Relaxed structures from a DFT study of interstitial Zn at the P core of the 30° Shockley partial in GaP (F-43m)

They can include metastable forms and reference structures, such as a clean host or a free molecule. Learned potentials proposed many of the starting structures, and made any amorphous part.

The defect in the dipole's cell (Ga288P288Zn, charge +2), relaxed in r2SCAN:
577
Lattice="20.6184 -18.908 0.9328 19.5518 18.908 -0.8187 0 0 15.4207" pbc="T T T"
P 12.015 9.038 -0.341
Ga 27.624 9.845 -0.271
P 16.533 5.896 -0.172
Ga 25.436 6.69 -0.191
P 18.74 9.037 -0.157
P 25.413 9.044 -0.197
Ga 14.26 9.816 -0.225
P 14.283 12.186 -0.205
P 21.074 2.746 -0.056
Ga 16.596 3.538 -0.104
Ga 23.283 3.539 -0.081
P 23.225 5.895 -0.137
Ga 18.763 6.677 -0.139
Ga 20.967 9.822 -0.15
P 20.974 12.183 -0.121
Ga 16.526 12.965 -0.131
Ga 23.198 12.97 -0.146
P 16.584 15.33 -0.051
P 23.235 15.333 -0.077
Ga 18.829 16.13 -0.023
P 12.345 -0.407 0.131
P 18.983 -0.397 0.072
Ga 14.553 0.395 0.064
Ga 21.195 0.39 0.062
Ga 25.838 -2.757 0.244
Ga 12.453 -2.775 0.27
P 28.168 -6.682 0.393
Ga 10.287 -5.96 0.447
P 10.26 -3.608 0.448
P 30.422 -3.468 0.393
Zn 9.177 -0.589 0.357
Ga 30.406 -5.867 0.485
P 8.064 -6.718 0.574
Ga 5.901 -2.778 0.693
Ga 32.694 -2.783 0.779
P 6.034 -0.397 0.832
Ga 3.831 0.409 0.905
P 32.959 -0.408 1.098
P 39.614 -0.408 1.062
Ga 37.419 0.405 1.113
P 4.064 2.766 1.147
Ga 6.325 3.543 1.216
P 6.385 5.905 1.315
Ga 33.22 3.643 1.394
Ga 30.98 0.642 1.508
P 33.213 5.976 1.457
Ga 8.641 6.65 1.5
P 10.978 2.704 1.642
P 30.993 2.923 1.592
Ga 28.76 6.733 1.62
P 28.748 9.077 1.636
Ga 10.893 9.841 1.562
Ga 13.217 3.528 1.741
P 13.162 5.889 1.665
P 26.559 5.917 1.732
Ga 15.401 6.675 1.741
P 15.385 9.038 1.716
Ga 24.295 9.816 1.74
P 17.726 2.748 1.845
Ga 26.594 3.565 1.774
P 19.884 5.891 1.796
Ga 22.104 6.676 1.788
P 22.077 9.033 1.775
Ga 17.621 9.819 1.768
P 17.636 12.183 1.797
P 24.29 12.171 1.77
Ga 19.869 12.97 1.816
P 24.406 2.749 1.852
Ga 19.947 3.534 1.857
P 19.92 15.333 1.892
Ga 22.151 16.135 1.877
P 15.646 -0.399 2.019
P 22.347 -0.402 1.991
P 28.995 -0.388 1.981
Ga 17.859 0.392 1.985
Ga 24.555 0.395 1.967
P 18.01 -16.137 2.107
Ga 20.24 -15.339 2.081
P 20.244 -3.54 2.111
Ga 15.771 -2.756 2.127
Ga 22.466 -2.76 2.119
Ga 11.321 0.411 2.123
P 20.299 -12.979 2.159
Ga 15.883 -12.164 2.207
Ga 22.532 -12.193 2.173
P 15.875 -9.815 2.236
P 22.554 -9.831 2.202
Ga 24.79 -9.054 2.249
Ga 18.098 -9.035 2.198
P 18.074 -6.68 2.184
P 24.786 -6.687 2.225
Ga 20.298 -5.899 2.173
P 13.56 -3.55 2.202
P 26.993 -3.534 2.213
Ga 13.61 -5.909 2.252
Ga 27.023 -5.908 2.296
Ga 29.236 -2.755 2.269
P 29.279 -9.875 2.394
Ga 11.416 -9.051 2.352
P 11.396 -6.699 2.374
P 31.528 -6.681 2.449
Ga 6.952 -5.962 2.525
Ga 9.178 -2.913 2.466
Ga 33.779 -5.93 2.645
P 6.957 -3.613 2.593
P 9.219 -0.568 2.576
P 33.824 -3.555 2.719
Ga 36.089 -2.783 2.811
P 2.749 -0.403 2.838
Ga 7.118 0.432 2.822
Ga 0.544 0.404 2.894
P 36.259 -0.409 3.009
Ga 34.089 0.453 3.067
P 7.463 2.752 3.16
P 34.249 2.8 3.306
Ga 32.106 6.733 3.408
Ga 9.761 3.446 3.492
Ga 29.847 3.653 3.546
P 9.768 5.835 3.465
P 29.878 5.982 3.538
P 12.013 9.036 3.517
Ga 12.01 6.655 3.567
Ga 14.255 9.82 3.631
Ga 27.629 9.834 3.58
P 14.364 2.735 3.708
P 27.698 2.784 3.718
P 16.531 5.891 3.684
P 23.226 5.894 3.715
Ga 18.761 6.674 3.716
Ga 25.436 6.69 3.665
P 18.739 9.034 3.698
P 25.414 9.042 3.657
Ga 20.966 9.819 3.706
P 14.274 12.193 3.652
P 20.973 12.18 3.735
Ga 16.518 12.968 3.723
Ga 23.196 12.967 3.713
P 21.076 2.745 3.793
Ga 16.594 3.532 3.754
Ga 23.282 3.539 3.771
P 16.568 15.335 3.803
P 23.235 15.33 3.785
Ga 18.812 16.132 3.828
P 19.008 -0.401 3.908
P 25.664 -0.407 3.926
Ga 21.213 0.389 3.897
Ga 27.837 0.444 3.881
P 21.332 -16.138 4.001
Ga 23.573 -15.343 4.016
P 16.904 -3.547 4.049
Ga 19.117 -2.757 4.026
Ga 14.554 0.387 3.96
Ga 16.929 -15.328 4.051
P 16.966 -12.971 4.123
P 23.64 -12.982 4.101
Ga 19.194 -12.186 4.093
P 19.205 -9.827 4.123
Ga 21.434 -9.045 4.126
P 21.419 -6.685 4.109
Ga 16.956 -5.903 4.111
Ga 23.65 -5.909 4.138
P 23.602 -3.546 4.068
Ga 12.464 -2.785 4.146
Ga 25.832 -2.767 4.108
P 12.349 -0.424 4.083
Ga 25.883 -12.206 4.169
P 12.544 -9.837 4.249
P 25.913 -9.839 4.19
Ga 14.762 -9.045 4.174
P 14.739 -6.693 4.162
Ga 28.157 -9.065 4.297
P 28.164 -6.684 4.252
Ga 10.289 -5.958 4.34
Ga 30.405 -5.879 4.348
P 30.421 -3.482 4.269
P 8.068 -6.727 4.432
P 10.275 -3.605 4.391
Ga 5.906 -2.789 4.56
Ga 32.69 -2.775 4.645
P 6.055 -0.419 4.73
Ga 3.856 0.407 4.788
P 39.559 -0.404 4.903
P 32.928 -0.398 4.966
Ga 37.359 0.408 4.965
P 4.067 2.767 5.008
Ga 6.324 3.55 5.083
P 6.383 5.91 5.175
Ga 33.209 3.639 5.272
P 33.208 5.971 5.322
Ga 8.639 6.656 5.355
Ga 10.892 9.843 5.42
Ga 30.953 0.644 5.452
P 10.942 2.662 5.501
P 30.979 2.925 5.472
P 13.15 5.867 5.52
Ga 28.752 6.73 5.487
P 28.748 9.069 5.489
Ga 13.196 3.496 5.597
P 19.888 5.891 5.65
P 26.552 5.915 5.588
Ga 15.391 6.663 5.595
Ga 22.107 6.674 5.643
P 15.379 9.029 5.568
P 22.077 9.03 5.629
Ga 17.616 9.813 5.621
Ga 24.295 9.811 5.595
P 17.631 12.177 5.647
P 24.288 12.165 5.626
P 17.739 2.747 5.697
P 24.392 2.747 5.707
Ga 19.956 3.535 5.71
Ga 26.579 3.566 5.651
Ga 19.862 12.966 5.668
P 19.906 15.329 5.739
Ga 22.132 16.134 5.726
P 22.318 -0.407 5.844
Ga 17.914 0.394 5.828
Ga 24.514 0.391 5.828
Ga 20.227 -15.338 5.937
P 15.725 -0.411 5.854
P 28.964 -0.396 5.853
P 17.993 -16.137 5.967
P 20.29 -12.979 6.014
Ga 22.525 -12.191 6.029
P 18.072 -6.684 6.04
Ga 20.295 -5.903 6.029
P 13.602 -3.579 6.047
P 20.239 -3.545 5.966
Ga 15.802 -2.769 5.978
Ga 22.459 -2.764 5.975
Ga 11.187 0.352 6.033
Ga 15.879 -12.169 6.067
P 15.873 -9.819 6.094
P 22.549 -9.83 6.058
Ga 24.786 -9.055 6.107
Ga 18.095 -9.039 6.054
P 24.781 -6.689 6.083
Ga 13.632 -5.934 6.102
P 26.984 -3.538 6.076
Ga 29.227 -2.762 6.144
Ga 11.431 -9.102 6.197
P 11.433 -6.768 6.206
Ga 27.018 -5.91 6.157
P 29.277 -9.871 6.251
P 31.527 -6.681 6.311
Ga 6.952 -5.973 6.38
Ga 9.164 -2.903 6.381
Ga 33.774 -5.916 6.505
P 6.95 -3.627 6.461
P 33.81 -3.54 6.59
Ga 36.075 -2.773 6.669
P 2.699 -0.402 6.67
Ga 0.51 0.409 6.722
Ga 7.069 0.406 6.716
P 36.218 -0.401 6.874
Ga 34.027 0.443 7.002
P 7.455 2.735 7.018
P 9.153 -0.606 7.059
P 34.23 2.798 7.182
Ga 9.756 3.454 7.345
P 9.765 5.839 7.318
Ga 32.097 6.724 7.281
Ga 29.846 3.643 7.446
P 29.868 5.977 7.397
Ga 12.009 6.655 7.419
P 12.013 9.035 7.37
Ga 27.623 9.826 7.433
P 16.536 5.894 7.536
Ga 25.434 6.683 7.527
P 25.411 9.035 7.513
Ga 14.256 9.818 7.482
P 14.277 12.188 7.5
P 14.381 2.737 7.555
P 27.687 2.778 7.572
Ga 16.605 3.537 7.602
Ga 23.283 3.536 7.635
P 23.224 5.891 7.572
Ga 18.765 6.675 7.57
P 18.738 9.034 7.552
Ga 20.964 9.816 7.56
P 20.965 12.176 7.588
Ga 16.52 12.965 7.574
Ga 23.186 12.96 7.565
P 16.572 15.329 7.648
P 23.205 15.319 7.634
Ga 27.793 0.432 7.737
P 21.077 2.743 7.652
Ga 18.811 16.131 7.679
P 12.485 -0.452 7.835
P 19.009 -0.401 7.779
P 25.62 -0.407 7.769
Ga 14.642 0.393 7.762
Ga 21.21 0.388 7.766
P 21.324 -16.136 7.852
Ga 16.908 -15.331 7.913
Ga 23.566 -15.337 7.869
P 16.911 -3.551 7.913
P 23.59 -3.55 7.925
Ga 19.122 -2.759 7.886
P 16.959 -12.973 7.983
P 23.636 -12.979 7.955
Ga 19.187 -12.187 7.951
Ga 25.881 -12.208 8.029
P 19.201 -9.829 7.98
P 25.911 -9.84 8.048
Ga 14.76 -9.052 8.035
Ga 21.429 -9.047 7.983
P 14.744 -6.7 8.026
P 21.414 -6.687 7.966
Ga 16.959 -5.907 7.971
Ga 23.643 -5.911 7.995
Ga 12.504 -2.817 7.981
Ga 25.815 -2.763 7.967
P 12.543 -9.845 8.117
P 28.163 -6.682 8.11
P 30.424 -3.473 8.132
Ga 28.155 -9.063 8.154
Ga 10.322 -6.072 8.155
Ga 30.403 -5.866 8.206
P 10.356 -3.758 8.163
P 8.073 -6.742 8.28
Ga 5.861 -2.792 8.403
Ga 32.691 -2.711 8.523
P 5.889 -0.417 8.553
Ga 3.739 0.426 8.635
P 39.574 -0.406 8.746
Ga 37.385 0.406 8.798
P 32.842 -0.352 8.893
P 4.051 2.772 8.864
Ga 6.327 3.533 8.938
P 6.382 5.898 9.034
Ga 33.161 3.621 9.15
P 33.203 5.96 9.189
Ga 8.637 6.653 9.21
P 9.213 -0.612 9.337
P 10.992 2.691 9.328
P 30.95 2.895 9.333
Ga 28.747 6.746 9.338
P 28.745 9.082 9.345
Ga 10.892 9.844 9.273
Ga 13.222 3.524 9.443
P 13.165 5.886 9.37
P 26.554 5.909 9.447
Ga 15.402 6.674 9.448
P 15.384 9.037 9.422
Ga 24.298 9.817 9.449
Ga 26.596 3.554 9.52
P 19.888 5.892 9.506
Ga 22.108 6.676 9.5
P 22.079 9.033 9.484
Ga 17.619 9.818 9.476
P 17.63 12.18 9.503
P 24.294 12.172 9.474
Ga 19.86 12.967 9.523
P 28.879 -0.398 9.646
P 17.737 2.748 9.553
P 24.399 2.748 9.569
Ga 19.955 3.535 9.568
P 19.899 15.328 9.596
Ga 22.123 16.129 9.58
P 15.704 -0.405 9.72
P 22.32 -0.406 9.712
Ga 11.317 0.367 9.679
Ga 17.901 0.394 9.697
Ga 24.516 0.391 9.692
P 17.996 -16.139 9.817
Ga 20.223 -15.336 9.79
P 20.238 -3.545 9.829
Ga 15.802 -2.763 9.836
Ga 22.457 -2.763 9.835
P 20.29 -12.978 9.869
Ga 15.869 -12.172 9.928
Ga 22.522 -12.192 9.884
P 22.546 -9.832 9.914
Ga 18.093 -9.04 9.913
P 18.072 -6.685 9.902
P 24.775 -6.693 9.938
Ga 20.294 -5.903 9.888
P 13.603 -3.576 9.912
P 26.968 -3.546 9.928
Ga 30.929 0.635 9.947
P 15.871 -9.821 9.955
Ga 24.782 -9.055 9.963
Ga 13.631 -5.931 9.961
Ga 27.009 -5.911 10.011
Ga 9.198 -2.907 10.009
Ga 29.193 -2.727 9.976
P 29.277 -9.873 10.106
Ga 11.431 -9.097 10.068
P 11.432 -6.764 10.079
P 31.531 -6.679 10.162
Ga 6.959 -5.959 10.222
P 6.973 -3.607 10.278
Ga 33.782 -5.922 10.352
P 33.835 -3.553 10.427
Ga 7.192 0.377 10.366
Ga 36.099 -2.78 10.521
P 2.662 -0.408 10.535
Ga 0.484 0.41 10.592
P 36.32 -0.419 10.718
Ga 34.138 0.374 10.793
P 7.503 2.698 10.851
P 34.248 2.758 11.021
Ga 32.097 6.741 11.136
Ga 9.788 3.446 11.18
P 9.775 5.833 11.166
P 12.016 9.037 11.224
Ga 29.879 3.712 11.27
P 29.86 6.03 11.256
Ga 12.015 6.658 11.271
Ga 14.259 9.819 11.338
Ga 27.627 9.84 11.289
P 14.372 2.744 11.409
P 27.729 2.764 11.428
P 16.535 5.894 11.392
P 23.227 5.894 11.429
Ga 18.764 6.676 11.425
Ga 25.438 6.691 11.378
P 18.74 9.036 11.407
P 25.414 9.044 11.368
Ga 20.967 9.82 11.415
P 14.28 12.188 11.356
P 20.972 12.181 11.442
Ga 16.522 12.965 11.434
Ga 23.195 12.968 11.414
P 21.076 2.746 11.51
Ga 16.6 3.536 11.459
Ga 23.284 3.537 11.49
P 16.576 15.328 11.514
P 23.229 15.33 11.478
Ga 18.815 16.129 11.542
P 19.005 -0.399 11.643
P 25.615 -0.407 11.645
Ga 14.554 0.393 11.608
Ga 21.21 0.39 11.63
Ga 27.8 0.385 11.587
P 21.319 -16.135 11.707
Ga 23.561 -15.335 11.724
Ga 19.118 -2.756 11.747
P 12.355 -0.429 11.656
Ga 16.904 -15.337 11.763
P 16.964 -12.978 11.837
P 23.635 -12.977 11.812
Ga 19.188 -12.188 11.807
P 19.202 -9.829 11.837
Ga 21.43 -9.047 11.839
P 21.414 -6.687 11.824
Ga 16.958 -5.9 11.83
P 23.59 -3.551 11.784
P 16.905 -3.543 11.775
Ga 12.474 -2.787 11.82
Ga 25.813 -2.761 11.821
Ga 25.881 -12.205 11.88
P 25.914 -9.837 11.901
Ga 14.762 -9.04 11.894
P 14.741 -6.688 11.888
Ga 23.643 -5.911 11.851
P 12.547 -9.829 11.984
Ga 28.158 -9.06 12.008
P 28.17 -6.677 11.96
Ga 10.294 -5.969 11.987
P 10.287 -3.618 11.955
P 30.438 -3.454 11.962
P 8.069 -6.721 12.133
Ga 30.408 -5.85 12.051
Ga 5.897 -2.787 12.239
P 6.015 -0.409 12.306
Ga 32.728 -2.748 12.357
Ga 3.82 0.408 12.43
Ga 31.012 0.63 12.445
P 39.583 -0.409 12.631
P 33.059 -0.417 12.735
Ga 37.396 0.403 12.678
P 4.067 2.762 12.704
Ga 6.338 3.526 12.762
P 6.389 5.893 12.874
Ga 33.193 3.629 12.965
P 33.216 5.968 13.034
P 31 2.877 13.137
Ga 8.644 6.647 13.058
Ga 10.893 9.845 13.125
P 10.984 2.709 13.189
P 13.164 5.89 13.226
Ga 28.749 6.757 13.201
P 28.743 9.095 13.209
Ga 13.221 3.529 13.302
Ga 26.602 3.558 13.335
P 26.557 5.916 13.3
Ga 15.403 6.676 13.304
P 15.387 9.039 13.278
P 22.078 9.033 13.34
Ga 17.623 9.819 13.332
Ga 24.296 9.816 13.304
P 24.288 12.171 13.33
P 17.73 2.749 13.41
P 24.405 2.751 13.424
Ga 19.95 3.534 13.423
P 19.886 5.891 13.362
Ga 22.106 6.676 13.354
P 17.638 12.182 13.36
Ga 19.87 12.97 13.379
Ga 22.15 16.135 13.433
P 9.114 -0.566 13.546
P 29.084 -0.341 13.486
Ga 17.869 0.394 13.546
P 19.92 15.333 13.452
Ga 20.228 -15.337 13.647
P 15.657 -0.398 13.564
P 22.324 -0.403 13.579
Ga 11.259 0.393 13.558
Ga 24.524 0.394 13.558
P 18.001 -16.139 13.671
P 20.294 -12.978 13.725
Ga 22.526 -12.189 13.741
Ga 20.295 -5.899 13.745
P 20.238 -3.542 13.687
Ga 15.778 -2.755 13.689
Ga 22.459 -2.76 13.693
Ga 15.878 -12.165 13.777
P 15.875 -9.815 13.811
P 22.552 -9.828 13.769
Ga 18.096 -9.035 13.769
Ga 24.789 -9.049 13.816
P 18.072 -6.679 13.759
P 24.787 -6.684 13.791
Ga 13.615 -5.908 13.814
P 13.568 -3.55 13.762
P 26.998 -3.526 13.773
Ga 29.228 -2.69 13.807
Ga 11.417 -9.052 13.914
P 11.402 -6.703 13.919
Ga 27.025 -5.897 13.86
Ga 9.161 -2.907 13.895
P 29.28 -9.877 13.958
P 31.53 -6.678 14.012
Ga 6.95 -5.963 14.082
P 6.95 -3.614 14.143
Ga 33.784 -5.933 14.212
P 33.837 -3.566 14.288
Ga 7.053 0.442 14.261
Ga 36.098 -2.78 14.384
P 2.745 -0.402 14.374
Ga 0.544 0.405 14.444
P 36.307 -0.414 14.602
Ga 34.139 0.435 14.642
P 7.471 2.738 14.715
P 34.259 2.79 14.866
Ga 9.776 3.448 15.042
P 9.771 5.834 15.027
Ga 32.099 6.75 14.972
Ga 29.881 3.639 15.06
P 29.881 5.978 15.098
Ga 12.014 6.658 15.128
P 14.367 2.745 15.269
P 27.72 2.786 15.274
Ga 27.895 0.439 15.371
P 25.7 -0.396 15.483
P 21.334 -16.138 15.56
Ga 16.927 -15.329 15.617
Ga 23.576 -15.343 15.573
P 16.89 -3.538 15.625
P 23.609 -3.541 15.635
Ga 19.108 -2.754 15.599
P 16.971 -12.972 15.689
P 23.642 -12.982 15.663
Ga 19.196 -12.185 15.661
Ga 25.887 -12.212 15.728
P 19.209 -9.826 15.69
Ga 14.756 -9.034 15.743
Ga 21.436 -9.043 15.693
P 14.728 -6.68 15.738
P 21.423 -6.682 15.676
Ga 16.949 -5.896 15.682
Ga 23.654 -5.904 15.703
P 12.534 -9.812 15.828
P 25.916 -9.842 15.752
Ga 28.159 -9.065 15.86
